crystal & space group & method & long-time d-shell moment in the paramagnet (maximum over sites) [μ_B] & max. instantaneous d moment [μ_B] & quasiparticle mass renormalisation \\
\hline
Sc$_{2}$ZrTiAg$_{8}$ & I4/mmm, #139 & PBEsol+DMFT & 0.908 & 1.824 & 1.721 \\